Computed values

According to HSE06, the C_N defect in Tb₃ONSe₂ (#12) (remark: 4f levels left out) has an acceptor ionization energy (0/−1) of 1.54 eV and a (0/−1) level's depth below the conduction band minimum of 1.39 eV.
According to r2SCAN, the neutral V_Te defect in Cu₂HfTe₃ (#12) (4i site at (0.42, 0, 0.64), Te-rich conditions) (remark: ends as Cu on Te's site beside a vacancy of Cu) has a formation energy of 2.9 eV.
According to r2SCAN, Hᵢ-B_Be in wurtzite beryllium oxide (#186) has a metastable (+2/+1) level relative to the valence band maximum of 4.28 eV, a metastable (+1/0) level relative to the valence band maximum of 3.03 eV, a metastable acceptor ionization energy (0/−1) of 7.26 eV, a metastable (−1/−2) level relative to the valence band maximum of 6.38 eV and a metastable (−2/−3) level relative to the valence band maximum of 7.88 eV.
At the RPA+ on HSE06's orbitals level, Sn interstitial migration in diamond-cubic silicon (neutral charge state) (remark: In r2SCAN a form with the displaced host atom further from the guest, or the host further rearranged, lies up to 0.1 eV below the lowest compact form) shows a migration energy barrier for 3D percolation of 0.53 eV.
According to r2SCAN+rVV10 with HSE06 band edges, the V_Se defect in CsAsSe₂ (#61) (Wyckoff position 8c at (0.14, 0.03, 0.42)) (remark: further charges may be stable) has a zero-phonon transition energy for electron capture by the q = +1 defect of 1.48 eV, a dFC (electron capture, initial charge state +1) of 0.27 eV, a mean energy of the phonons coupled to electron capture by a center of charge +1 of 19 meV, a lower limit on the Huang–Rhys factor for electron capture by a center of charge +1 of 14.0, a classical barrier for electron capture by multiphonon emission at a center of charge +1 of 1.37 eV and an Eem (radiative e⁻ capture, initial charge +1) of 1.21 eV.
According to r2SCAN+rVV10, SrBiSe₂F(111) surface (#129) (outermost layer half a plane of F, subsurface Se, from the bulk band edges) has a VBM depth below vacuum of 5.2 eV.
According to r2SCAN, the (101) surface plane of Ca₂CuO₃ (dicalcium cuprate) (#71) (outermost layer Ca, subsurface O) has a surface formation energy of 1.4 J/m^2.
According to HSE06, MgAl₄O₇(001) surface (#15) (outermost layer O, subsurface 2 O, from the bulk band edges) has a VBM depth below vacuum of 9.2 eV.